Simulation summary

According to GGA-PBEsol, a 2D slab of HfSn$_{3}$Te$_{2}$S$_{6}$ has a near-Fermi-level density of states (DOS, window half-width ≈ 0.4 eV) of 0.180 states/eV per atom.
At the vdW-DF-C09 level, In substituting for Zn in B2 AuZn (Pm-3m) (1 in 16) shows a near-Fermi-level density of states (DOS, window half-width ≈ 0.4 eV) of 0.235 states/eV per atom.
At the GGA-PBE level, a neutral Pt-on-Pd antisite in L10 PtPd (P4/mmm) (under -0.75% of biaxial strain in the (001) plane, 32-atom cell) (remark: doubtful) shows a near-Fermi-level density of states (DOS, window half-width ≈ 0.4 eV) of 1.554 states/eV per atom.
At the DFT-LDA level, O substituting for N (site 4 of 4) in Ti$_{5}$Nb$_{2}$C$_{3}$N$_{4}$ (R3m) (25% O) shows a near-Fermi-level density of states (DOS, window half-width ≈ 0.4 eV) of 0.374 states/eV per atom.
At the GGA-PBEsol level, a neutral Ti-site vacancy in TiW (P2$_{1}$/m) (32-atom cell) shows a near-Fermi-level density of states (DOS, window half-width ≈ 0.4 eV) of 1.216 states/eV per atom.
At the GGA-PBE level, ordered Ba$_{0.5}$Ca$_{0.5}$Si$_{2}$ (C222$_{1}$) shows a near-Fermi-level density of states (DOS, window half-width ≈ 0.4 eV) of 0.225 states/eV per atom.
According to GGA-PBEsol, B20 chromium monosilicide has a near-Fermi-level density of states (DOS, window half-width ≈ 0.4 eV) of 0.982 states/eV per atom.
At the GGA-PBE level, Fe substituting for Co in HfMnCoNi (F-43m) (25% Fe) shows a near-Fermi-level density of states (DOS, window half-width ≈ 0.4 eV) of 0.842 states/eV per atom, a near-E$_{F}$ spin polarization of -13.61 %, a total spin magnetic moment of the cell of 17.13 μB and a highest spin magnetic moment among all atomic sites of 3.038 μB.
At the GGA-PBE level, a substitutional Ge impurity at the P site in MgHfP2 (R-3m) (1-in-14 replacement) shows a near-Fermi-level density of states (DOS, window half-width ≈ 0.4 eV) of 0.228 states/eV per atom.
According to r²SCAN, Ti2TaPd3Ge3 (Amm2) has a near-Fermi-level density of states (DOS, window half-width ≈ 0.4 eV) of 0.537 states/eV per atom.
According to r2SCAN+SOC, a neutral Al vacancy (12-fold site) in LuThAl6 (P-6m2) (24-atom cell) has a near-Fermi-level density of states (DOS, window half-width ≈ 0.4 eV) of 0.342 states/eV per atom.
At the r²SCAN level, SrCuSb (P6$_{3}$/mmc) (remark: doubtful: the average over energy may be far from the value at the Fermi level itself, and can even change the other way) shows a near-Fermi-level density of states (DOS, window half-width ≈ 0.4 eV) of 0.186 states/eV per atom.
At the vdW-DF-cx level, Cd substituting for Al in LiPd$_{4}$AgAl$_{2}$ (R-3m) (25% Cd) (remark: doubtful) shows a near-Fermi-level density of states (DOS, window half-width ≈ 0.4 eV) of 0.345 states/eV per atom.
According to GGA-PBE, Cl substituting for N (site 2 of 4) in W6MoN7 (P-6m2) (4.76% Cl) has a near-Fermi-level density of states (DOS, window half-width ≈ 0.4 eV) of 0.500 states/eV per atom.
According to PW91, β-lithium aluminide has a near-Fermi-level density of states (DOS, window half-width ≈ 0.4 eV) of 0.182 states/eV per atom.
According to GGA-PBEsol, a neutral C-site vacancy (site 2 of 2) in Zr$_{5}$Al$_{2}$C$_{3}$ (C2/m) (30-atom cell) has a near-Fermi-level density of states (DOS, window half-width ≈ 0.4 eV) of 0.441 states/eV per atom.
According to DFT-LDA, Au substituting for Cu in NiAs-type SnCu (P63/mmc) (12.5% Au) has a near-Fermi-level density of states (DOS, window half-width ≈ 0.4 eV) of 0.319 states/eV per atom.
At the r²SCAN level, Zn substituting for Al (next to 6 Al and 8 Ru) in Ru2Al3 (I4/mmm) (1 in 15) shows a near-Fermi-level density of states (DOS, window half-width ≈ 0.4 eV) of 0.298 states/eV per atom.
At the WC level, TaWCN (Cm) shows a near-Fermi-level density of states (DOS, window half-width ≈ 0.4 eV) of 0.108 states/eV per atom and a formation energy referenced to the Pmm2 phases of TaWN$_{2}$ and TaWC$_{2}$ of -179.2 meV per atom.
At the rev-vdW-DF2 level, Br substituting for Te (site 4 of 5) in Ge2BiGaTe5 (P3m1) (20% Br) shows a near-Fermi-level density of states (DOS, window half-width ≈ 0.4 eV) of 0.304 states/eV per atom.
According to GGA-PBEsol, VWN2 (P-6m2) has a near-Fermi-level density of states (DOS, window half-width ≈ 0.4 eV) of 0.436 states/eV per atom.
At the DFT-LDA level, C15 NbCr$_{2}$ (remark: doubtful) shows a near-Fermi-level density of states (DOS, window half-width ≈ 0.4 eV) of 1.042 states/eV per atom.
According to SCAN, Si substituting for N (next to 3 Al and 1 Ga) in GaAl$_{3}$N$_{2}$As$_{2}$ (R3m) (1 in 8) has a near-Fermi-level density of states (DOS, window half-width ≈ 0.4 eV) of 0.116 states/eV per atom.
At the GGA-PBE level, TlGaAl$_{2}$ (P2/m) shows a near-Fermi-level density of states (DOS, window half-width ≈ 0.4 eV) of 0.435 states/eV per atom.
At the GGA-PBEsol level, Ni substituting for Co (12-fold site) in VWCo$_{2}$Si$_{2}$ (Pmc2$_{1}$) (25% Ni) shows a near-Fermi-level density of states (DOS, window half-width ≈ 0.4 eV) of 0.726 states/eV per atom.
At the RPBE+SOC level, a 2D slab of TiSnSe$_{4}$ shows a near-Fermi-level density of states (DOS, window half-width ≈ 0.4 eV) of 0.279 states/eV per atom.
According to GGA-PBE, Pt3PdGe2Si2 (Pm) has a near-Fermi-level density of states (DOS, window half-width ≈ 0.4 eV) of 0.269 states/eV per atom.
According to r²SCAN, a neutral Nb-site vacancy in cubic triniobium tin (32-atom cell) has a near-Fermi-level density of states (DOS, window half-width ≈ 0.4 eV) of 0.993 states/eV per atom.
According to GGA-PBEsol, Sc substituting for Ta in HfTaC$_{2}$ (R-3m) (25% Sc) has a near-Fermi-level density of states (DOS, window half-width ≈ 0.4 eV) of 0.211 states/eV per atom.
According to GGA-PBEsol, Ga substituting for Si in GeSiC (C2/m) (12.5% Ga) has a near-Fermi-level density of states (DOS, window half-width ≈ 0.4 eV) of 0.102 states/eV per atom.
At the r²SCAN level, Zr$_{2}$CSn MAX phase shows a near-Fermi-level density of states (DOS, window half-width ≈ 0.4 eV) of 0.365 states/eV per atom.
At the rev-vdW-DF2 level, MoNbSe$_{4}$ (P-6m2) shows a near-Fermi-level density of states (DOS, window half-width ≈ 0.4 eV) of 0.398 states/eV per atom.